Calculated properties

formula  case  functional  remark  result
H/Si(100)-(2×1) with one H at each end of every dimer  reaction Si-H* + GaMe3 → Si-Me* + GaHMe2 (ligand's swap with surface hydrogen), 1.18 nm² cell  HSE06-D3(BJ)//r2SCAN+rVV10  its k-points omit Γ, so the gap may be too wide  calculated gap of the thin slab with its surface states (before the step) 2.12 eV; highest occupied level of the slab (before the step, relative to vacuum) -5.50 eV; lowest unoccupied level of the slab (before the step, relative to vacuum) -3.38 eV; calculated gap of the thin slab with its surface states (at the transition state) 2.09 eV; calculated gap of the thin slab with its surface states (after the step, with any gaseous product gone) 2.11 eV; highest occupied level of the slab (after the step, with any gaseous product gone, relative to vacuum) -5.34 eV
α-cristobalite SiO₂(101) with a single-silanol density of 4.9 nm⁻²  reaction Zn-O-H* + InMe3 → Zn-O-InMe2* + CH4 (next cycle's ligand exchange; following O-H* + ZnMe2 → O-ZnMe* + CH4 and then O-ZnMe* + H2O → O-Zn(OH)* + CH4; the grafted Zn is bonded to one O and one OH of the surface), 1.63 nm² cell  HSE06-D3(BJ)//r2SCAN+rVV10  other bonds change too  calculated gap of the thin slab with its surface states (after the step, with any gaseous product gone) 5.95 eV; highest occupied level of the slab (after the step, with any gaseous product gone, relative to vacuum) -7.47 eV; lowest unoccupied level of the slab (after the step, with any gaseous product gone, relative to vacuum) -1.52 eV
H-terminated Ge(110) (one H per surface Ge atom)  etch step (*Ge)(*GeH)GeCl2 + HCl(g) → (*GeH)GeCl3 + *GeH (HCl breaking the Ge-Ge back bond; once the site has reacted with 1 HCl), 1.36 nm² cell  HSE06-D3(BJ)//r2SCAN+rVV10  its k-points omit Γ, so the gap may be too wide  calculated gap of the thin slab with its surface states (before the step) 2.11 eV; highest occupied level of the slab (before the step, relative to vacuum) -5.55 eV; lowest unoccupied level of the slab (before the step, relative to vacuum) -3.44 eV; calculated gap of the thin slab with its surface states (with the products adsorbed) 2.24 eV